DFT results

1. CoNi7 in Fm-3m, neutral Ni vacancy: r²SCAN with the RPA's correction V_Ni formation energy (RPA-corrected) 1.51 eV